Simulation summary

Crystal; Space group; Theory; Remark; top zone-centre optical mode [cm^-1]
α-titanium; -; PBEsol; without LO-TO splitting; 194
TaZrSi2; R-3m; MACE-MPA-0 (machine-learned potential); without LO-TO splitting; 347
4H-germanium carbide; P63mc; PBEsol; without LO-TO splitting; 768
Ge6SSe5; C2/m; PET-OMat-S (machine-learned potential); without LO-TO splitting; 173